Simulation summary

Within r2SCAN+rVV10, a neutral Sn atom on Si's site in 2×1 reconstructed (001) surface of 3C-SiC covered with H (1.52 nm² cell) is found to have an average bond length between Sn in the outermost atomic layer and its host neighbors of 2.79 angstrom, an average length of the Sn–host bonds in the third atomic layer, in the trough between dimer rows of 2.09 angstrom, a mean nearest-neighbour Sn–host distance in the third atomic layer, below a dimer row of 2.11 angstrom and a mean bond length of Sn to its host neighbors in the ninth layer of 2.09 angstrom.
Within RPBE, the substitutionally Sn-doped Σ9 (221)[1$\bar{1}$0] symmetric tilt boundary in fcc Au (one Sn atom per 0.51 nm² of boundary, pulled along its normal at 0 K with the lateral lattice held, 76-site bicrystal 5.8 Å across at its narrowest with boundaries 13 Å apart) (remark: not checked against measurements; usually a few % past an instability) is found to have a peak normal stress σ$_{max}$ in an ab initio tensile test of 5.7 GPa.